cubic ordered Sn0.125Si0.875 in P-43m, no. 215, uniaxial [110] strain of +0.5% / GFN1-xTB (tight binding) / E(ε) − E(0): 0.180 meV per atom / axial stress under uniaxial loading (tensile positive): 0.522 GPa
BaPbHf2O6 in Pmm2, +2.4% uniaxial strain along [001], other dimensions held / DFT (PBEsol) / E(ε) − E(0): 6.054 meV per atom / axial stress under uniaxial loading (tensile positive): 5.589 GPa
trigonal S2SeTeZn4 in P3m1, no. 156, uniaxial strain ∥ [0001]: +4.5%, transverse dimensions constant / DFT (PBEsol) / E(ε) − E(0): 15.81 meV per atom / axial stress under uniaxial loading (tensile positive): 5.216 GPa
tetragonal BaO3Ti in P4mm, no. 99, (110)-plane biaxial strain: +3% / DFT (PBE) / E(ε) − E(0): 15.60 meV per atom / mean in-plane stress (negative in compression): 6.061 GPa
FePdB2 in Amm2, +2.4% biaxial strain in the (001) plane / PET-OMat-S (machine-learned potential) / E(ε) − E(0): 7.324 meV per atom / mean in-plane stress (negative in compression): 4.939 GPa
tetragonal AgNbO3 in P4/mbm, no. 127, (001)-plane biaxial strain: -2% / DFT (PBEsol) / E(ε) − E(0): 11.59 meV per atom / mean in-plane stress (negative in compression): -7.598 GPa
orthorhombic HfO4Sn in Cmmm, no. 65, (001)-plane biaxial strain: +0.8% / CHGNet 0.3.0+D3(BJ) (machine-learned potential) / E(ε) − E(0): 1.373 meV per atom / mean in-plane stress (negative in compression): 2.106 GPa
shandite-type Pb2Pd3S2, uniaxial [11-20] strain of +1% / DFT (PBE) / E(ε) − E(0): 0.284 meV per atom / axial stress under uniaxial loading (tensile positive): 0.418 GPa
Ge2Sb2Te5 in Cm, +3% uniaxial strain along [001] / DFT (PBE) / E(ε) − E(0): 4.050 meV per atom / axial stress under uniaxial loading (tensile positive): 1.234 GPa
hcp Au, (11-20)-plane biaxial strain: -0.8% / EAM (force field) / E(ε) − E(0): 0.920 meV per atom / mean in-plane stress (negative in compression): -1.007 GPa
cubic W in Im-3m, no. 229, (001)-plane biaxial strain: +2% / spline MEAM (force field) / E(ε) − E(0): 21.49 meV per atom / mean in-plane stress (negative in compression): 10.18 GPa
tetragonal O6Pb2SnTi in I4mm, no. 107, uniaxial [100] strain of -2% / SevenNet-l3i5 (machine-learned potential) / E(ε) − E(0): 3.292 meV per atom / axial stress under uniaxial loading (tensile positive): -3.898 GPa